Computed values

compound & symmetry & functional & Ga 4s orbital occupancy per atom & occupied Ga 4s band centre relative to the VBM [eV] & Ga 4p orbital occupancy per atom & Cl 3p orbital occupancy per atom & occupied Cl 3p band centre relative to the VBM [eV] \\
\hline
NaGaCl3 & P21/m & r²SCAN+rVV10 & 1.0 & -6.00 & 1.6 & 5.5 & -2.04 \\